Calculated properties

GGA-PBEsol run on AuBaSiZn2 [No. 107] finished: bulk modulus = 73 GPa
GGA-PBEsol run on Ge2HfO8Zr [No. 119] finished: bulk modulus = 209 GPa
HSE06+D3(BJ) run on SnTe4Ti [No. 156] finished: bulk modulus = 38 GPa
SG4 run on Li2Na2P2Sr [No. 166] finished: bulk modulus = 37 GPa
PET-OMat-S (machine-learned potential) run on AgCo2Al3 [P4/mmm] finished: bulk modulus = 129 GPa
PET-MAD-S 1.6 (machine-learned potential) run on Sb2SiZn [No. 33] finished: bulk modulus = 55 GPa
MACE-MPA-0 (machine-learned potential) run on IrPtAl4 [C2/m] finished: bulk modulus = 178 GPa
PET-OMat-S (machine-learned potential) run on Ca2InIrN [No. 123] finished: bulk modulus = 74 GPa
GGA-PBEsol run on Al3GaPSb3 [No. 160] finished: bulk modulus = 59 GPa
PET-OMat-S (machine-learned potential) run on LuZr4 [No. 87] finished: bulk modulus = 73 GPa
PET-OMat-S (machine-learned potential) run on ZrTiNbAu [P4mm] finished: bulk modulus = 128 GPa
GGA-PBEsol run on MgCd3O4 [P-43m] finished: bulk modulus = 109 GPa
GGA-PBEsol run on K3NaSe2 [P-4m2] finished: bulk modulus = 19 GPa
HISS run on Cu4Si [No. 87] finished: bulk modulus = 141 GPa
PET-OMat-S (machine-learned potential) run on CoHg2Ni [No. 123] (remark: not the ground state) finished: bulk modulus = 116 GPa
GGA-PBEsol run on HfMgN4Sc2 [No. 10] finished: bulk modulus = 210 GPa
LDA run on AlMgY2 [No. 225] finished: bulk modulus = 62 GPa
GGA-PBEsol run on F6LiNaZr [No. 149] finished: bulk modulus = 31 GPa
MACE-MPA-0 (machine-learned potential) run on LaEr2Al [P4/mmm] finished: bulk modulus = 50 GPa
SevenNet-l3i5 (machine-learned potential) run on Ca6GeO2Si [No. 225] finished: bulk modulus = 70 GPa
PET-MAD-S 1.6 (machine-learned potential) run on Na3Au3H4F2 [Cm] finished: bulk modulus = 29 GPa
LDA run on AlCoSi [No. 11] finished: bulk modulus = 159 GPa
SevenNet-0+D3(BJ) (machine-learned potential) run on AlCGa3O4 [No. 9] finished: bulk modulus = 113 GPa
LDA run on ScGeSbTe4 [R3m] finished: bulk modulus = 43 GPa